At the HSE06 hybrid DFT level, a defect pair of lanthanum substituting for zirconium and niobium substituting for zirconium in monoclinic ZrO2 (#14) (charge +1, spin 1/2, about C1 symmetry, nucleus: Zr with 7 O at 2.03 to 2.26 Å, 2.26 Å from the atom with the most spin) (remark: a lower, rearranged state exists; the isotropic part is numerically unsure by about 3 MHz; the isotropic part lacks core polarization) shows an isotropic ⁹¹Zr HFCC of 4.75 MHz.
According to r2SCAN on HSE06 geometries, a defect pair of tungsten substituting for hafnium and yttrium substituting for hafnium in HfZrO4 (#7) (polar orthorhombic phase, Hf and Zr in alternate (001) planes, charge -1, spin 1, about C1 symmetry, nucleus: Zr with 7 O at 2.04 to 2.31 Å, 3.43 Å from the atom with the most spin) (remark: hardly checked against measurements for such a metal; the isotropic part is numerically unsure by about 3 MHz; the isotropic part lacks core polarization; in a test radical the isotropic part was over 25% off the all-electron value) has an isotropic ⁹¹Zr HFCC of -4.00 MHz.
At the PBEsol on HSE06 geometries level, the zirconium vacancy in zircon-type ZrSiO4 (charge -1, spin 1/2, about C1 symmetry, nucleus: Zr with 8 O at 1.98 to 2.38 Å, 2.38 Å from the atom with the most spin) (remark: this charge is never the stable one; the state is in doubt; the isotropic part is numerically unsure by about 3 MHz; the isotropic part lacks core polarization) shows an isotropic ⁹¹Zr HFCC of 6.19 MHz.